Simulation summary

We ran DFT-PBEsol on randomly distributed P_Al substitutional defects in NiAl (space group Pm-3m, cubic) (11.8 defects per 100 lattice sites, i.e. 24% of the Al sublattice) (remark: many defects may have changed form on relaxing; not fully relaxed) and found that its minimum P–P nearest-neighbor distance is 2.88 Å, its closest P···Al contact is 2.43 Å, its closest P···Ni contact is 2.14 Å, its minimum Al–Al nearest-neighbor distance is 2.65 Å, its closest Al···Ni contact is 2.35 Å and its minimum Ni–Ni nearest-neighbor distance is 2.47 Å.